Q: What does HSE06 ΔSCF on r2SCAN+rVV10 geometries give for a surface Al atom (bonded to 5 O; 1.4 Å below the adsorbate-free surface's top heavy atom) beside intact adsorbed WOCl4 on hydroxylated α-Al₂O₃(0001) slab carrying 15.3 bridging OH groups per square nanometer of surface (adsorption density 0.73 nm⁻²) (remark: its lab check passed, but had no case like this; a bond of the surface opens)?
A: The aluminum 2p3/2 core-electron binding energy shift (ΔCEBE) from the same level in the substrate is 0.49 eV.